Relaxed structures from a DFT study of Ga on Al's site near the interface of amorphous Al2O3 on amorphous In3GaZn2O8

They can include metastable forms and reference structures, such as a clean host or a free molecule. Learned potentials proposed many of the starting structures, and made any amorphous part.

A periodic cell (Al51Ga11In30O158Zn20), relaxed in HSE06:
270
Lattice="11 0 0 0 11 0 0 0 26.1985" pbc="T T T"
O 0.293 10.037 0.225
O 7.538 9.46 0.251
In 8.254 3.512 0.379
O 5.535 7.167 0.631
In 2.578 3.738 0.667
Zn 6.96 0.23 0.823
Zn 3.638 0.314 0.81
O 9.24 5.156 1.032
O 5.98 3.187 1.139
Ga 5.74 5.281 1.053
In 3.464 7.45 1.106
O 1.311 7.696 1.143
In 9.383 9.078 1.082
O 3.866 5.208 1.42
In 0.097 5.997 1.416
Zn 0.054 2.396 1.614
O 9.179 2.244 1.704
O 3.27 9.647 1.767
O 3.302 2.023 1.931
Zn 1.331 9.708 1.952
O 1.047 3.953 2.276
O 5.853 0.131 2.42
O 9.457 7.478 2.405
O 0.862 0.778 2.579
O 8.848 10.492 2.581
Zn 8.467 5.71 2.729
In 5.36 2.128 2.78
O 6.528 5.651 2.761
O 3.911 7.242 3.163
Zn 4.127 5.164 3.428
Ga 10.321 0.071 3.507
Ga 2.346 1.52 3.484
Zn 8.874 2.696 3.537
O 0.566 6.481 3.609
O 0.244 9.425 3.637
In 4.248 9.414 3.604
O 7.16 1.95 3.956
O 9.439 4.478 4.028
Ga 10.201 7.717 4.112
O 4.735 3.499 4.191
O 6.133 8.921 4.194
In 7.252 10.691 4.159
O 3.516 0.323 4.299
In 0.647 4.415 4.315
Zn 2.307 7.079 4.302
O 10.033 1.465 4.616
In 6.431 6.892 4.585
O 2.662 5.248 4.839
O 1.771 2.561 4.892
O 8.539 7.128 5
O 2.929 8.676 5.239
Zn 1.174 9.475 5.391
In 6.31 2.875 5.624
O 8.816 10.162 5.597
O 6.858 4.987 5.687
O 10.833 8.083 5.893
O 6.344 0.483 5.996
Zn 4.324 0.498 6.051
In 8.961 4.968 6.061
In 3.115 3.869 6.226
O 0.107 4.846 6.289
O 5.166 6.932 6.267
In 9.154 1.036 6.489
Zn 1.162 1.579 6.533
O 4.516 2.382 6.616
O 8.111 2.936 6.755
In 8.878 8.395 6.834
O 1.158 10.645 6.875
Zn 0.369 6.564 7.07
In 3.885 8.24 7.126
Zn 5.856 5.463 7.314
O 10.596 2.026 7.497
O 9.343 6.405 7.641
O 4.318 10.271 7.601
O 2.124 2.813 7.76
O 1.78 7.75 7.869
O 7.176 8.732 7.968
In 6.442 10.747 8.002
O 4.165 4.704 8.081
Ga 0.929 9.458 8.229
O 8.362 0.546 8.403
In 4.005 2.524 8.705
O 10.18 9.132 8.792
O 5.956 1.705 8.931
In 7.777 2.767 8.853
O 6.817 4.813 8.922
In 0.364 2.997 9.113
O 4.374 8.009 9.218
Zn 8.63 5.585 9.252
O 9.432 3.831 9.715
Zn 2.253 7.506 9.82
O 1.831 9.633 9.838
In 6.551 8.133 9.863
In 3.966 10.08 9.852
O 3.292 1.037 9.971
In 4.796 5.212 10.044
In 9.268 0.089 10.194
O 6.076 10.159 10.172
O 10.889 1.294 10.337
Ga 10.131 8.056 10.345
O 1.788 3.771 10.395
O 8.486 7.192 10.408
O 0.503 6.915 10.638
Zn 1.544 0.435 10.662
O 4.591 3.261 10.712
Zn 5.946 1.646 10.928
O 7.965 1.679 10.89
O 3.187 6.32 11.053
O 5.984 6.511 11.135
O 9.823 9.517 11.523
Ga 2.961 2.827 11.573
In 9.2 2.979 11.884
In 1.39 5.338 11.851
O 3.715 9.534 12.015
Zn 7.838 6.42 12.159
O 2.101 1.354 12.304
In 4.463 7.483 12.291
O 10.827 4.004 12.437
O 7.941 4.557 12.624
O 5.348 1.221 12.693
O 6.206 8.543 12.732
O 2.887 4.149 12.849
Zn 5.508 10.333 12.801
O 10.024 1.42 13.307
Ga 9.906 8.978 13.308
O 8.678 7.597 13.512
Ga 0.844 1.462 13.599
O 0.61 8.403 13.746
In 2.455 9.454 13.661
O 0.86 5.693 14.001
O 3.396 7.534 14.011
Ga 5.904 2.041 14.211
Al 10.946 4.232 14.161
O 5.673 3.885 14.257
Al 7.511 4.22 14.299
Zn 3.843 4.48 14.384
O 7.709 2.422 14.461
In 7.113 8.521 14.602
O 1.354 10.976 14.563
O 0.938 2.902 14.739
O 6.352 10.47 14.687
O 9.418 9.949 14.828
Al 0.734 7.104 14.952
O 9.441 4.498 15.054
In 9.147 1.094 15.211
O 7.274 5.704 15.37
O 3.051 9.389 15.729
O 5.253 1.583 15.935
O 4.045 5.781 15.916
O 10.193 7.27 15.866
Al 3.627 7.641 15.857
Al 8.965 5.978 15.96
O 5.613 7.691 15.953
O 1.91 6.885 16.215
Al 6.153 0.077 16.304
O 3.012 3.541 16.281
Al 9.758 8.978 16.308
Al 1.818 10.543 16.267
Al 5.761 5.87 16.404
Al 1.22 2.658 16.498
O 8.068 8.494 16.624
O 10.384 2.083 16.682
Al 2.375 5.205 16.703
O 7.835 0.424 16.791
O 2.049 1.162 16.884
O 0.281 9.741 16.936
Al 4.546 2.887 16.952
O 0.649 4.328 17.043
O 5.736 4.2 17.23
Al 9.777 3.6 17.391
O 5.49 9.863 17.399
O 8.891 5.185 17.544
Al 6.528 8.293 17.494
O 8.042 2.913 17.831
O 3.836 7.773 17.865
O 6.616 6.43 17.969
Al 7.264 4.484 18.116
O 2.581 10.288 18.22
Al 7.919 1.257 18.342
Al 4.073 9.426 18.34
O 4.204 2.062 18.448
O 2.534 5.327 18.454
Al 2.546 1.165 18.709
Al 0.824 9.65 18.675
O 1.426 2.595 18.819
Al 2.689 6.988 18.95
Al 1.087 4.399 19.079
O 6.466 0.646 19.153
O 10.202 3.522 19.184
O 1.317 8.035 19.169
O 6.799 8.574 19.247
O 10.141 9.123 19.271
O 9.325 0.918 19.366
O 0.024 5.79 19.442
Al 10.886 1.879 19.546
O 0.769 0.224 19.582
Al 7.198 6.846 19.694
O 7.484 4.789 19.87
Al 9.42 5.077 19.947
Al 10.65 7.473 19.912
Al 5.075 1.594 19.956
O 8.909 6.847 20.036
O 4.51 9.409 20.137
Al 6.363 10.041 20.279
Al 9.476 10.389 20.26
O 3.354 0.927 20.388
O 3.413 6.819 20.544
O 1.809 4.36 20.901
O 5.918 6.446 20.878
O 5.893 2.896 20.958
O 7.96 10.238 21.052
O 0.428 1.929 21.286
Al 6.118 4.693 21.323
Al 4.801 7.816 21.291
O 5.573 0.429 21.371
Al 0.926 0.217 21.49
Al 3.786 10.542 21.464
O 9.816 4.66 21.624
Al 2.92 5.54 21.643
O 0.137 7.462 21.624
O 2.076 9.875 21.586
O 10.387 10.423 21.749
O 6.132 8.848 21.962
Al 1.344 3.141 22.082
O 4.346 4.63 22.209
Al 6.48 1.748 22.289
Al 1.681 8.179 22.403
Al 0.082 5.78 22.517
O 3.596 8.257 22.594
Al 7.538 9.603 22.637
O 8.143 2.315 22.695
O 7.159 4.879 22.835
O 1.853 6.322 22.808
O 2.757 2.488 22.97
Al 8.807 4.128 22.987
O 0.599 4.066 23.335
O 4.026 10.905 23.266
Al 10.409 9.997 23.44
O 0.941 0.445 23.464
Al 4.13 3.451 23.517
O 8.94 8.899 23.458
O 7.031 0.097 23.573
O 5.566 2.424 23.685
O 9.767 5.901 23.744
Ga 2.666 0.889 23.926
O 0.711 8.817 23.87
O 4.963 6.425 24.126
Al 8.482 1.472 24.244
Al 6.517 5.764 24.248
Al 4.103 7.896 24.224
Al 5.42 10.786 24.348
Al 9.2 7.385 24.411
O 9.774 0.3 24.58
O 9.319 3.372 24.607
O 7.512 7.119 24.848
O 5.351 9.088 24.82
Al 0.056 3.815 24.967
O 3.977 3.374 25.301
Al 0.479 0.574 25.366
O 2.778 8.041 25.357
O 2.292 0.542 25.643
Al 5.658 2.574 25.592
O 6.577 4.62 25.594
Al 0.974 8.394 25.63
O 7.43 1.782 25.651
O 5.157 0.756 25.811
O 10.219 7.757 25.789
Al 6.505 8.205 25.833
O 0.425 2.296 25.852
O 1.004 4.904 25.983

A periodic cell (Al51Ga11In30O158Zn20, charge -1, net moment 1 μB), relaxed in HSE06:
270
Lattice="11 0 0 0 11 0 0 0 26.1985" pbc="T T T"
O 7.546 9.469 0.229
O 0.296 10.04 0.206
In 8.234 3.528 0.384
O 5.526 7.178 0.607
In 2.578 3.738 0.661
Zn 7.003 0.245 0.831
Zn 3.646 0.315 0.808
O 9.242 5.167 1.01
Ga 5.735 5.293 1.04
O 5.98 3.187 1.119
In 3.455 7.457 1.1
O 1.302 7.699 1.127
In 9.387 9.076 1.073
O 3.863 5.215 1.404
In 0.104 5.988 1.419
Zn 0.046 2.395 1.61
O 9.169 2.252 1.693
O 3.266 9.646 1.756
O 3.294 2.025 1.919
Zn 1.326 9.715 1.949
O 1.039 3.959 2.261
O 5.856 0.142 2.391
O 9.456 7.48 2.395
O 0.854 0.778 2.568
O 8.843 10.504 2.554
O 6.53 5.653 2.737
Zn 8.468 5.716 2.719
In 5.358 2.132 2.77
O 3.895 7.241 3.154
Zn 4.125 5.17 3.423
Ga 10.31 0.069 3.506
Ga 2.341 1.519 3.479
Zn 8.867 2.697 3.535
O 0.561 6.479 3.599
O 0.237 9.425 3.63
In 4.233 9.407 3.608
O 7.155 1.949 3.951
O 9.435 4.481 4.014
Ga 10.197 7.715 4.109
O 4.735 3.503 4.174
O 6.132 8.917 4.162
In 7.239 10.692 4.153
O 3.513 0.321 4.289
In 0.641 4.41 4.312
Zn 2.299 7.077 4.312
O 10.029 1.47 4.608
In 6.429 6.891 4.582
O 2.654 5.244 4.827
O 1.764 2.56 4.887
O 8.538 7.127 4.992
O 2.922 8.675 5.243
Zn 1.166 9.476 5.393
In 6.299 2.877 5.62
O 8.816 10.162 5.579
O 6.849 4.989 5.68
O 10.833 8.079 5.89
O 6.333 0.477 5.993
Zn 4.313 0.495 6.051
In 8.953 4.966 6.056
In 3.102 3.883 6.237
O 0.1 4.842 6.286
O 5.166 6.944 6.269
In 9.142 1.037 6.482
Zn 1.161 1.576 6.533
O 4.5 2.382 6.607
O 8.106 2.938 6.751
In 8.871 8.397 6.831
O 1.158 10.64 6.882
Zn 0.36 6.559 7.077
In 3.875 8.238 7.141
Zn 5.854 5.472 7.315
O 10.591 2.008 7.501
O 9.336 6.407 7.64
O 4.306 10.277 7.616
O 2.111 2.816 7.765
O 1.769 7.743 7.886
O 7.174 8.742 7.979
In 6.432 10.751 8.009
O 4.16 4.701 8.078
Ga 0.921 9.452 8.237
O 8.351 0.558 8.406
In 3.999 2.521 8.7
O 10.172 9.131 8.809
O 5.945 1.703 8.933
In 7.774 2.769 8.852
O 6.813 4.812 8.925
In 0.351 2.996 9.109
O 4.367 8.008 9.239
Zn 8.623 5.59 9.252
O 9.429 3.838 9.734
Zn 2.249 7.496 9.836
O 1.817 9.639 9.849
In 6.546 8.131 9.873
In 3.949 10.091 9.857
O 3.262 1.057 9.99
In 4.798 5.214 10.042
In 9.246 0.077 10.202
O 6.06 10.16 10.213
O 10.852 1.314 10.371
O 1.76 3.756 10.418
O 8.488 7.182 10.431
Ga 10.132 8.05 10.36
Zn 1.506 0.433 10.666
O 4.587 3.262 10.715
O 0.507 6.912 10.676
Zn 5.944 1.673 10.934
O 7.955 1.69 10.909
O 3.183 6.303 11.069
O 5.991 6.494 11.162
O 9.834 9.508 11.548
Ga 2.953 2.795 11.559
In 9.223 2.974 11.884
In 1.386 5.319 11.874
O 3.714 9.518 12.017
Zn 7.838 6.408 12.176
O 2.091 1.328 12.315
In 4.465 7.47 12.295
O 10.808 4.025 12.509
O 5.337 1.207 12.693
O 7.974 4.553 12.697
O 6.211 8.536 12.748
Zn 5.529 10.323 12.73
O 2.872 4.109 12.853
O 10.031 1.424 13.339
Ga 9.916 8.954 13.321
O 8.683 7.576 13.545
Ga 0.853 1.448 13.62
In 2.459 9.443 13.658
O 0.617 8.381 13.775
O 3.398 7.527 14.018
O 0.896 5.665 14.068
Ga 5.905 1.972 14.229
Al 10.973 4.211 14.235
O 5.639 3.828 14.271
Al 7.433 4.178 14.317
Zn 3.814 4.433 14.394
O 7.7 2.405 14.503
In 7.126 8.55 14.603
O 1.352 10.951 14.572
O 6.369 10.501 14.686
O 0.968 2.871 14.775
O 9.418 9.933 14.839
Al 0.748 7.094 14.986
In 9.168 1.086 15.232
O 9.534 4.432 15.264
O 7.29 5.641 15.407
O 3.076 9.385 15.732
O 4.051 5.771 15.907
O 10.205 7.258 15.895
Al 3.641 7.635 15.853
O 5.631 7.675 15.944
O 5.261 1.565 15.966
Al 8.967 5.979 16.014
O 1.929 6.897 16.247
Al 6.173 0.069 16.32
O 3.03 3.533 16.293
Al 9.766 8.969 16.319
Al 1.834 10.528 16.266
Al 5.759 5.859 16.415
Al 1.248 2.641 16.542
O 8.078 8.467 16.631
O 10.414 2.057 16.718
Al 2.391 5.203 16.703
O 7.857 0.404 16.804
O 2.088 1.14 16.881
O 0.294 9.732 16.936
Al 4.554 2.876 16.965
O 0.683 4.337 17.039
O 5.729 4.196 17.25
Al 9.787 3.639 17.289
O 5.504 9.848 17.398
Al 6.532 8.277 17.494
O 8.895 5.221 17.621
O 8.05 2.923 17.784
O 3.859 7.762 17.867
O 6.606 6.427 17.974
Al 7.265 4.478 18.122
O 2.594 10.272 18.228
Al 7.929 1.275 18.333
Al 4.085 9.415 18.336
O 4.206 2.057 18.461
O 2.552 5.322 18.455
Al 2.553 1.149 18.712
Al 0.835 9.649 18.672
O 1.44 2.595 18.775
Al 2.694 6.986 18.94
O 6.473 0.656 19.14
O 10.216 3.533 19.13
Al 1.085 4.402 19.052
O 1.323 8.036 19.167
O 6.806 8.57 19.246
O 10.146 9.131 19.264
O 9.325 0.93 19.363
O 0.04 5.803 19.428
Al 10.885 1.891 19.498
O 0.779 0.236 19.554
Al 7.2 6.842 19.696
O 7.475 4.78 19.873
Al 9.427 5.078 19.889
Al 10.65 7.478 19.902
Al 5.079 1.591 19.962
O 8.912 6.849 20.021
O 4.516 9.406 20.13
Al 9.476 10.399 20.25
Al 6.366 10.039 20.27
O 3.348 0.925 20.396
O 3.416 6.823 20.538
O 1.808 4.358 20.883
O 5.918 6.443 20.876
O 5.897 2.886 20.962
O 7.962 10.242 21.042
O 0.431 1.94 21.247
Al 6.121 4.686 21.316
Al 4.804 7.812 21.29
O 5.574 0.421 21.357
Al 0.933 0.231 21.467
Al 3.783 10.531 21.46
O 9.816 4.668 21.583
Al 2.918 5.536 21.625
O 0.129 7.473 21.614
O 2.068 9.873 21.563
O 10.393 10.438 21.731
O 6.138 8.845 21.953
Al 1.337 3.146 22.065
O 4.345 4.628 22.191
Al 6.491 1.732 22.293
Al 1.677 8.185 22.389
Al 0.073 5.785 22.486
O 3.594 8.274 22.583
Al 7.535 9.614 22.63
O 8.151 2.324 22.679
O 7.16 4.884 22.825
O 1.847 6.324 22.785
O 2.751 2.501 22.959
Al 8.816 4.15 22.962
O 0.581 4.068 23.316
O 4.022 10.911 23.255
O 0.948 0.459 23.441
O 8.943 8.913 23.441
Al 10.412 10.012 23.423
O 7.016 0.108 23.547
Al 4.133 3.454 23.504
O 5.567 2.428 23.673
O 9.75 5.906 23.708
Ga 2.669 0.902 23.916
O 0.714 8.829 23.853
O 4.961 6.434 24.089
Al 8.521 1.529 24.244
Al 6.514 5.775 24.234
Al 4.101 7.904 24.214
Al 5.418 10.794 24.34
Al 9.196 7.393 24.39
O 9.781 0.318 24.561
O 9.318 3.377 24.59
O 7.507 7.133 24.827
O 5.349 9.095 24.806
Al 0.057 3.816 24.958
O 3.976 3.378 25.286
O 2.773 8.041 25.341
Al 0.485 0.577 25.358
O 2.296 0.55 25.632
O 7.436 1.791 25.635
Al 5.654 2.567 25.58
O 6.575 4.638 25.582
Al 0.97 8.398 25.616
O 5.153 0.763 25.795
O 0.418 2.296 25.84
O 10.217 7.764 25.762
Al 6.506 8.218 25.823
O 1.006 4.906 25.964
